| formula | space group | system | method | shortest O-Ta distance [Å] | shortest O-N distance [Å] |
|---|---|---|---|---|---|
| trigonal Ta2N (ditantalum nitride) | P-31m | interstitial O (O_i), another low site, O next to 4 Ta and 3 N, 1.64 Å from the nearest ideal Ta site | r2SCAN meta-GGA | 1.99 | 2.24 |